According to vdW-DF2, O2 on clean TaC(100) (coverage 0.78 per nm², reacted: split into 2 × O (on Ta), 1 O-O bond opened) (remark: the same calculation in r2SCAN+rVV10 missed its lab check; other products may be lower) has an adsorption energy of the reacted state relative to the gas-phase molecule (negative if exothermic) of -7.04 eV.
According to DFT (PBEsol), monoclinic (P21/c) ZrO2 with Y on 6.25% of the cation sites and W on 3.12% of the cation sites (stress-free, one quasi-random Zr29Y2WO64 cell) has an average low-frequency dielectric constant at constant strain of 21.2, a smallest principal component of the clamped static dielectric tensor of 17.1, a median principal value of the static relative permittivity tensor, constant strain of 22.1 and a largest principal static εr at constant strain of 24.3.
According to HSE06 ΔSCF on r2SCAN+rVV10 geometries, a surface Hf atom (bonded to 3 O and 4 F, and to N of the adsorbate; 1.8 Å below the adsorbate-free surface's top heavy atom) beside intact adsorbed NMe3 on monoclinic HfO2 (-111) surface after fluorination (18.3 × 10¹⁴ F atoms/cm²) (coverage 0.76 per nm²) (remark: its lab check passed, but had no case like this; the surface is metastable, as it has a lower form; a bond of the surface opens; less sure for a transition metal in a compound) has a Hf 4f7/2 core-level shift with respect to the substrate line of 1.11 eV.
According to rev-vdW-DF2, the decomposition of surface-bound CCCH2CH2CH(O)CO to surface-bound CCCH2CH2CH(C)O and oxygen adatom on Ir(100) (remark: this method missed its lab check) has an activation energy from the adsorbed reactant of 1.19 eV.
At the harmonic transition-state theory on RPBE//rev-vdW-DF2 level, SiH2I2* dissociation into SiH2I* and I* on Si-terminated TaSi2(10-12) with 7.9 preadsorbed Br atoms per nm² (1.53 nm² cell) (remark: the surface itself rearranges; the layer rearranges into a higher form than its reference, and a lower one may exist; an adsorbed state may be short-lived; the layer has a lower arrangement that the search missed; may include a further rebuilding of the surface; only an estimate, as no saddle converged) shows a log10 of the backward rate constant in site⁻¹ s⁻¹ at 300 °C and unit coverages of -3.5.
According to hybrid DFT (HSE06), a •Al≡N3 dangling bond with an added H, near the interface of Si3N4 on polar-face Al0.25Ga0.75N (0.7 Å into the Al0.25Ga0.75N from interface 1, the metal face, (0001), of Al0.25Ga0.75N against Si3N4) (remark: one site in one model) has a total spin magnetisation in charge state 0 of 0.00 Bohr magnetons.
At the r2SCAN ΔSCF on HSE06 geometries level, an O atom (bonded to 2 Si at 1.67 to 1.69 Å and 1 Hf at 2.48 Å; 0.6 Å into the amorphous SiO2 from the SiO2/HfO2 interface nearest the channel's lower face) in a stack of HfO2/SiO2 bilayer on (001)-oriented Si0.5Ge0.5 epitaxially strained to the Si lattice (remark: atoms' shifts narrowly missed their lab check; one small model of the interface; the alloy is an ordered stand-in) shows a ΔBE(O 1s) vs. the interior mean of the a-SiO2 on the channel's top surface of 0.47 eV.
At the PBEsol on HSE06 geometries level, Ge on Al's site next to Y on Al's site in wurtzite AlN (P63mc) (charge 0, spin 1/2, about C1 symmetry, nucleus: Al with 4 N at 1.83 to 1.91 Å, 3.19 Å from the atom with the most spin) (remark: this charge is never the stable one) shows a ²⁷Al quadrupolar coupling constant of 3.23 MHz and an atomic spin population (Voronoi partitioning) of 0.009 electrons.
At the ωB97M-V//ωB97X-D3(BJ) level, the gas-phase dissociation AsCl2(OiPr)⁻ → AsCl(OiPr)⁻ + Cl (remark: not checked against measurements) shows a dissociation energy at 0 K of 3.39 eV.
At the optB88-vdW//rev-vdW-DF2 level, the reaction NiHCl* → NiCl* + H* on Al-terminated NiAl(100) (remark: this method puts whole depositions too far uphill) shows a ΔEr (each adsorbed species calculated separately) of 0.14 eV.
At the RPBE on rescaled r2SCAN geometries level, a freestanding (111) thin film (t = 1.73 nm) of cubic AuAl2 (Fm-3m, No. 225) (15 atomic layers, both faces Al-terminated and cut 0.87 Å above the next Au layer, 300 K, current along [1-21]) (remark: not checked against measurements) shows a ballistic-limit G/W (chemical potential shift Δμ = -0.2 eV) of 13.6 G₀/nm, a ballistic-limit G/W (chemical potential shift Δμ = -0.1 eV) of 14.5 G₀/nm, a ballistic-limit G/W (chemical potential shift Δμ = +0.1 eV) of 14.2 G₀/nm and a ballistic-limit G/W (chemical potential shift Δμ = +0.2 eV) of 13.1 G₀/nm.
According to PBEsol on r2SCAN geometries, In migration by the interstitial mechanism in TaN (P-62m) (remark: not checked against measurements; may not be converged with the cell's size) has a formation energy of the highest transition state for In migration, referenced to bulk In of 14.29 eV.
At the r2SCAN+rVV10 level, one H2 molecule in a-Y2Si2O7 (at one cell's bottleneck, in a ring of 3 Y, 1 Si and 4 O atoms, centred 1.6 Å from the nearest atom of the undisturbed glass, closest contact H to O 1.75 Å) (remark: a learned potential made the glass; a lower path may be missing) shows a hop length d over the migration barrier of 5.2 angstrom, a maximum displacement of any glass atom between the initial and final states of the hop of 0.4 angstrom, an activation energy for that single hop out of the shallower well (coarser computational settings) of 0.75 eV and a single-hop migration barrier from the deeper site (coarser settings) of 1.22 eV.
At the r2SCAN+rVV10 level, a shorted thin-film capacitor of wurtzite-structured Zn0.67Mg0.33O(0001) with Al-terminated RuAl(001) as top and bottom electrodes (8 cation planes thick, ordered alloy with zigzag chains of the rarer cation, CsCl-type RuAl strained to fit the film, abrupt single-domain model) (remark: not checked against measurements; the electrode is strained by up to 5.9%) shows an out-of-plane strain ε33 at the film's midplane (reference: bulk at the same in-plane lattice) of -0.1 %.
At the DFT (r2SCAN) level, interstitial Re in Ti2CN (I41/amd) (an ordered alloy) (remark: not checked against measurements) shows a solution energy of Re relative to bulk Re of 10.18 eV.
According to rev-vdW-DF2, the band of the antisymmetric Si-O stretch of O bonded to two Si (one mode per cell) at the reacting site before the step O-SiMe3* + Al2Me6 → O-Al2Me5* + SiMe4 (earlier: SiMe3(NMe2) binds at O-H and loses NMe2 as HNMe2) on α-cristobalite SiO2(101) with 4.9 single silanols per nm² (1.6 nm² cell) has a mean bond distance of the stretching bonds of 1.640 angstrom.
According to r2SCAN on HSE06 geometries, a substitutional N impurity at the O site paired with a substitutional N impurity at the O site in monoclinic ZrO2 (charge +3, spin 1/2, on the O site with 3 Zr at a mean 2.09 Å and the O site with 3 Zr at a mean 2.09 Å, about C1 symmetry, nucleus: O with 4 Zr at 2.15 to 2.27 Å, 2.99 Å from the atom with the most spin) (remark: the sign means little, as η is near 1) has a ¹⁷O quadrupole coupling constant of -0.49 MHz.
According to rev-vdW-DF2, the reaction Rh(CH2CHCHCH2)(Cp)* → Rh(CH2CHCCH2)(Cp)* + H* on Rh(111) precovered with 7.6 CO per nm² (1.57 nm² cell) (remark: this method missed its lab check on clean surfaces' barriers) has a transition-state energy relative to the gas-phase reactant of -1.20 eV and a transition-state energy relative to that on the clean surface, both referenced to the gas phase of 0.99 eV.
At the r2SCAN+rVV10 on rev-vdW-DF2 geometries level, an ordered monolayer of the carboxylic acid C13H23F3O2 (R-COOH → RCOO* + ½ H2, R = 12,12,12-trifluorododecyl) on bare RuAl(110) (remark: this kind of calculation missed its lab check; r2SCAN+rVV10's magnetism here may be an artefact) shows a most favorable packing density by energy per molecule (3.19 or 3.99) of 3.99 molecules/nm².
At the r2SCAN on HSE06 geometries level, a substitutional N impurity at the O site paired with a substitutional B impurity at the Si site in tetragonal HfSiO4 (I41/amd, No. 141) (charge -1, spin 1/2, about Cs symmetry, nucleus: B with 3 O at 1.50 to 1.51 Å and 1 N at 1.55 Å, part of the defect, 1.55 Å from the atom with the most spin) (remark: in a test radical the isotropic part was over 25% off the all-electron value) shows an isotropic hyperfine parameter a for ¹¹B of -25.7 MHz and a ¹¹B anisotropic hyperfine constant b (A∥ = a + 2b) of 2.80 MHz.
At the DFT (PBEsol) level, Ce-alloyed polar Pca2₁ ZrO2 with Ce on 12.5% of cation sites ((111) film at 0% biaxial strain, one quasi-random Zr28Ce4O64 cell, uniform polarization reversal through the tetragonal structure) (remark: the same calculation in r2SCAN+rVV10 missed its lab check; real films switch at far lower fields) shows an ideal coercive field from the steepest point of the switching energy profile, forward of 6.6 MV/cm and an intrinsic Ec from the steepest slope of the path (backward) of 6.2 MV/cm.
According to rev-vdW-DF2, H* on Mo(110) at an acac* precoverage of 1.7 nm⁻² (1.75 nm² cell, acac: acetylacetonate) (remark: the search may have missed a lower arrangement of the layer) has a total net Bader charge summed over the adsorbate atoms of -0.47 e, an adsorption-induced work function change of -0.07 eV and a top harmonic vibrational frequency of the adsorbed species of 1136 cm^-1.
At the PBEsol at r2SCAN's lattice level, Cl on O's site in alpha-Al2O3 (R-3c) (charge +1, C2 symmetry) shows a mean Cl–Al distance (defect Cl to 2 Al neighbours) of 2.126 angstrom.
According to DD-PBE0 on HSE06 geometries, a substitutional Al impurity at the Si site paired with a substitutional Al impurity at the Si site in zircon (ZrSiO4) (charge -1, spin 1/2, about Cs symmetry, nucleus: Zr with 8 O at 2.11 to 2.34 Å, 2.34 Å from the atom with the most spin) (remark: this charge is never the stable one; the isotropic part lacks core polarization) has a ⁹¹Zr anisotropic hyperfine coupling constant b (A∥ = a + 2b) of 0.35 MHz.
At the LAK on r2SCAN geometries level, an O atom (bonded to 2 In and 1 Ga; 2.95 Å from the defect) at an O vacancy holding one H (charge +1; as H on metal; the missing O was bonded to 2 In, 1 Ga and 1 Zn; nearest metals Ga at 1.7 Å, In at 2.2 Å, In at 2.3 Å, Zn at 2.7 Å and Ga at 3.2 Å) in a-InGaZnO (In:Ga:Zn = 3:1:1) (remark: such values missed their lab check; a learned potential made the glass; includes a lasting rearrangement of the glass) shows a ¹⁷O quadrupole coupling C_Q (eQV_zz/h) of 4.65 MHz.
According to hybrid DFT (HSE06), a substitutional Pt impurity at the Ti site in rutile TiO2 (net spin 1 μB at charge +1 and 0 μB at charge 0) (remark: depends on the cell's size) has a donor level (+/0) above Ev of 0.65 eV and a donor level (+/0) below Ec of 2.76 eV.
At the rev-vdW-DF2 level, B in a subsurface interstitial site of TiN(100) (1.4 B atoms/nm², most stable site 2.15 to 4.3 Å deep) (remark: this method missed its lab check on pure metals) shows an energy of absorption per B atom from BH3 gas with release of 3/2 H2 gas (negative if exothermic) of 4.04 eV and an energy relative to the B adatom of 3.40 eV.
At the PBEsol on HSE06 geometries level, a substitutional Zn impurity at the Ga site paired with a substitutional Mg impurity at the Ga site in β-Ga2O3 (C2/m, No. 12) (charge 0, spin 1, on the Ga site with 4 O at a mean 1.84 Å and the Ga site with 6 O at a mean 2.00 Å, about C1 symmetry, nucleus: O with 3 Ga at 1.87 to 2.00 Å, 3.97 Å from the atom with the most spin) (remark: the ground state is unsure) shows an isotropic hyperfine parameter a for ¹⁷O of -16.1 MHz, a ¹⁷O anisotropic HFCC A_aniso (A∥ = A_iso + 2A_aniso) of -18.9 MHz, a ¹⁷O quadrupole coupling constant of 1.44 MHz and an atomic spin population (Voronoi partitioning) of 0.237 electrons.
According to PBE0-D3(BJ)/SMD//B3LYP-D4, the aqueous-phase reaction between HCl and Ge(OH)(OGeOH) forming GeCl(OH) and Ge(OH)2 (undissociated molecules at 1 mol/L in pure water, no explicit solvent) (remark: checked against only a few measurements) has a ΔG at 25 °C of -48.7 kJ/mol.
At the RPBE//rev-vdW-DF2 level, the reaction Ti(N(CH3)2)2Cl2* + SiI3* → Ti(N(CH3)2)2Cl* + SiClI3* on Si-terminated C49-TiSi2(021) (axes a < c < b) (remark: this method puts whole depositions too far uphill; the surface itself rearranges; an adsorbate has partly split) shows a ΔEr (each adsorbed species calculated separately) of 0.36 eV.
At the r2SCAN+rVV10//rev-vdW-DF2 level, the reaction AlH3(N(CH3)3)* → AlH3* + N(CH3)3* on Al/Co-terminated CoAl(110) precovered with 6.6 Cl per nm² (0.91 nm² cell) (remark: the same calculation in rev-vdW-DF2 missed its lab check on clean surfaces' barriers; the clean surface was searched harder than the layer; no saddle was found on the path; the slab's lower magnetic state isn't used) shows a peak energy shift ΔE_peak vs. the clean surface (proposed path, gas-referenced energies) of 1.06 eV.
At the DFT-LDA level, rs-GaN with 25 cation% Zn and 25 cation% Sn (stress-free, one quasi-random Ga24Zn12Sn12N48 cell) (remark: the same calculation in r2SCAN+rVV10 missed its lab check) shows an energy difference from the wurtzite phase, E − E_wurtzite of 590.1 meV per formula unit.